Simulation summary

Compound, System, Functional, Remark, "Log10 of the equilibrium fractional coverage by the intact molecule, ignoring reactions (250 °C)"
bare Ru(0001) surface, "bis(ethylcyclopentadienyl)ruthenium adsorbed on a full inhibitor layer of bis(dimethylamino)dimethylsilane (bound by SiMe2(NMe2)2 → SiC6H17N2* + ½ H2; 1.9 per nm²), less one molecule per cell,, supercell area 1.57 nm², p_gas = 10 Pa", transition-state theory on rev-vdW-DF2//r2SCAN+rVV10, not checked against measurements; with estimated vibrations, -5.5
OH-terminated amorphous SiO2 (4.1 OH nm⁻²), "pentakis(dimethylamido)tantalum adsorbed on a full inhibitor layer of acetic acid (bound by AcOH + OH* → C2H3O2* + H2O; 3.4 per nm²), supercell area 1.45 nm², p_gas = 10 Pa", transition-state theory on optB88-vdW//r2SCAN+rVV10, not checked against measurements; one patch of a glass that a learned potential made; the slab has a lower form; with estimated vibrations, -9.5
bare W(110) surface, "methoxo(methyl)bis(methylcyclopentadienyl)hafnium adsorbed on a full inhibitor layer of butanal (bound by butanal → C4H7O* + ½ H2; 4.0 per nm²), supercell area 1.48 nm², p_gas = 10 Pa", transition-state theory on r2SCAN+rVV10, not checked against measurements; with estimated vibrations, -8.3
pristine (100) surface of TiN, "bis(cyclopentadienyl)ruthenium adsorbed on a full inhibitor layer of trimethoxy(propyl)silane (bound by Si(nPr)(OMe)3 → SiC5H13O2* + CH3O*; 1.7 per nm²), less one molecule per cell,, supercell area 1.78 nm², p_gas = 10 Pa", transition-state theory on rev-vdW-DF2//r2SCAN+rVV10, not checked against measurements; with estimated vibrations, -6.0